Simulation summary

DFT (r2SCAN) run on amorphous Ga-Zn oxide (Ga:Zn = 1:5), Zn atom (bonded to 4 O; 2.60 Å from the defect) at an O vacancy (charge 0; the missing O was bonded to 2 Ga and 1 Zn; nearest metals Ga at 1.3 Å, Ga at 1.5 Å, Zn at 2.6 Å, Zn at 3.1 Å and Zn at 3.1 Å) (remark: not checked against measurements; a learned potential made the glass; with the core hole its sign may differ) finished: initial-state Zn 1s core-level binding energy shift relative to the Zn average in the defect-free film = 0.14 eV, ΔE_B(Zn 1s, initial state) with respect to the same site in the defect-free cell = 0.11 eV